First-principles data

amorphous SiO2 film surface with an areal OH density of 4.1/nm², MoO2Cl2 adsorbed on a full inhibitor layer of pyridine (bound by pyridine → pyridine*; 2.1 per nm²), less one molecule per cell,, 1.45 nm² periodic slab model by transition-state theory on ωB97M-V//r²SCAN+rVV10 (remark: not checked against measurements; one patch of a glass that a learned potential made; the slab has a lower form; with estimated vibrations) -> kB T² d ln k_des/dT for molecular desorption at 400 °C 0.95 eV, log10 of the first-order rate constant for molecular desorption in s⁻¹ at 250 °C 8.1, log10 of the first-order rate constant for molecular desorption in s⁻¹ at 400 °C 10.2, log10 of the first-order rate constant for molecular desorption in s⁻¹ at 550 °C 11.5